Within RPBE on rescaled r2SCAN geometries, the W-F pair (W on Cu's site and F on Cu's site) in Cu [Fm-3m] (108-site supercell, 4.59 Å apart, on lattice sites 4.37 Å apart, sharing no host neighbours) (remark: the same calculation in r2SCAN missed its lab check on indium's pairs in Cu and Ag) is found to have a binding energy of the complex (positive if association is favoured) of 0.069 eV.